Pt2In3 (space group C2/m, no. 12) / DFT-r2SCAN / density of states within about 0.4 eV of the Fermi energy 0.225 states/eV per atom / highest phonon frequency at q = 0 for the cell used in the calculation 187.4 cm^-1
PdTa (space group P4/mmm, no. 123) / DFT-PBEsol / density of states within about 0.4 eV of the Fermi energy 0.690 states/eV per atom / highest phonon frequency at q = 0 for the cell used in the calculation 217.3 cm^-1
IrRu (space group Pmma) / DFT-PBEsol / density of states within about 0.4 eV of the Fermi energy 0.940 states/eV per atom / arithmetic mean of the Voigt and Reuss shear moduli 180.1 GPa / VRH Young's modulus 465.3 GPa / highest phonon frequency at q = 0 for the cell used in the calculation 243.3 cm^-1 / ΔH_mix from the P63/mmc end members Ru and Ir -89.19 meV per atom / Poisson's ratio (Hill) 0.292
ordered ZrS0.4Se1.2Te0.4 (space group P3m1, no. 156) / DFT (LDA) / density of states within about 0.4 eV of the Fermi energy 0.278 states/eV per atom
Rh2GaSi2 (space group C2/m) / DFT-r2SCAN / density of states within about 0.4 eV of the Fermi energy 0.240 states/eV per atom / highest phonon frequency at q = 0 for the cell used in the calculation 399.1 cm^-1
Ni2Cu (space group P-3m1) / mBEEF / density of states within about 0.4 eV of the Fermi energy 0.916 states/eV per atom / spin polarisation near the Fermi level -65.43 % / largest local magnetic moment (spin contribution) 0.717 μ_B
Ag3SbO4 (space group P-43n, no. 218) / TM / density of states within about 0.4 eV of the Fermi energy 0.403 states/eV per atom
ordered Ge3.5Si2.5C (space group R3m, no. 160) / optB88-vdW / density of states within about 0.4 eV of the Fermi energy 0.095 states/eV per atom